Calculated properties

- Nb4ZnC3 in P63/mmc: DFT (r2SCAN) σ_abs/V for a small spherical nanoparticle in water at λ = 400–700 nm 11 μm²/μm³, σ_abs/V for a small spherical nanoparticle in water at λ = 700–1350 nm 3.1 μm²/μm³
- AgZn2 in Cmcm, #63: DFT (r2SCAN) σ_abs/V for a small spherical nanoparticle in water at λ = 400–700 nm 13 μm²/μm³, σ_abs/V for a small spherical nanoparticle in water at λ = 700–1350 nm 2.5 μm²/μm³
- CuLa4Ni3 in Pmm2, #25: DFT (r2SCAN) σ_abs/V for a small spherical nanoparticle in water at λ = 400–700 nm 17 μm²/μm³, σ_abs/V for a small spherical nanoparticle in water at λ = 700–1350 nm 5.4 μm²/μm³
- GaGe4Ni3Sr2 in P-4m2, #115: DFT (r2SCAN) σ_abs/V for a small spherical nanoparticle in water at λ = 400–700 nm 22 μm²/μm³, σ_abs/V for a small spherical nanoparticle in water at λ = 700–1350 nm 7.2 μm²/μm³
- Ag2Mg3Sr2 in C2/m, #12: DFT (r2SCAN) σ_abs/V for a small spherical nanoparticle in water at λ = 400–700 nm 27 μm²/μm³, σ_abs/V for a small spherical nanoparticle in water at λ = 700–1350 nm 4.8 μm²/μm³
- telluronevskite (Bi3Se2Te) in P-3m1, #164: r2SCAN+rVV10 σ_abs/V for a small spherical nanoparticle in water at λ = 400–700 nm 5.9 μm²/μm³, σ_abs/V for a small spherical nanoparticle in water at λ = 700–1350 nm 1.9 μm²/μm³
- Ga3HfNi4 in P4/mmm, #123: DFT (r2SCAN) σ_abs/V for a small spherical nanoparticle in water at λ = 400–700 nm 15 μm²/μm³, σ_abs/V for a small spherical nanoparticle in water at λ = 700–1350 nm 7.3 μm²/μm³
- NbW14Mo in Cmmm: DFT (r2SCAN) σ_abs/V for a small spherical nanoparticle in water at λ = 400–700 nm 11 μm²/μm³, σ_abs/V for a small spherical nanoparticle in water at λ = 700–1350 nm 4.9 μm²/μm³
- AuSn3Te2 in I4/mmm, #139: r2SCAN+rVV10 σ_abs/V for a small spherical nanoparticle in water at λ = 400–700 nm 10 μm²/μm³, σ_abs/V for a small spherical nanoparticle in water at λ = 700–1350 nm 2.9 μm²/μm³
- Ge4La3Li4 in Immm, #71: DFT (r2SCAN) σ_abs/V for a small spherical nanoparticle in water at λ = 400–700 nm 12 μm²/μm³, σ_abs/V for a small spherical nanoparticle in water at λ = 700–1350 nm 5.6 μm²/μm³
- C2GaSbTi4 in P-6m2, #187: DFT (r2SCAN) σ_abs/V for a small spherical nanoparticle in water at λ = 400–700 nm 16 μm²/μm³, σ_abs/V for a small spherical nanoparticle in water at λ = 700–1350 nm 5.1 μm²/μm³
- AsNZr3 in Cmcm, #63: DFT (r2SCAN) σ_abs/V for a small spherical nanoparticle in water at λ = 400–700 nm 18 μm²/μm³, σ_abs/V for a small spherical nanoparticle in water at λ = 700–1350 nm 4.7 μm²/μm³
- FPuS in P4/nmm, #129: DFT (r2SCAN) σ_abs/V for a small spherical nanoparticle in water at λ = 400–700 nm 3.5 μm²/μm³, σ_abs/V for a small spherical nanoparticle in water at λ = 700–1350 nm 5.8 μm²/μm³
- Bi2InSr2 in Cmc21, #36: r2SCAN+rVV10 σ_abs/V for a small spherical nanoparticle in water at λ = 400–700 nm 11 μm²/μm³, σ_abs/V for a small spherical nanoparticle in water at λ = 700–1350 nm 4.9 μm²/μm³
- AuBa2Pd in P4/mmm, #123: DFT (r2SCAN) σ_abs/V for a small spherical nanoparticle in water at λ = 400–700 nm 20 μm²/μm³, σ_abs/V for a small spherical nanoparticle in water at λ = 700–1350 nm 11 μm²/μm³
- Hf3IrZn2 in P-3m1, #164: DFT (r2SCAN) σ_abs/V for a small spherical nanoparticle in water at λ = 400–700 nm 16 μm²/μm³, σ_abs/V for a small spherical nanoparticle in water at λ = 700–1350 nm 4.5 μm²/μm³